Simulation summary

Compound; Symmetry; System; Functional; Remark; Result
monoclinic cesium strontium chloride; #8; -; PBEsol; -; shortest distance from Cs to its first shell of neighbours 3.666 Å
trigonal Cs3Sb2Br9; P-3m1; +2% uniaxial strain along [1-100]; PBE; doubtful; shortest distance from Cs to its first shell of neighbours 4.007 Å
monoclinic Ag2KCs3Sb2; #6; -; PBE; -; "shortest distance from Cs to its first shell of neighbours 3.845 Å; longest distance from Cs to its first shell of neighbours 4.892 Å"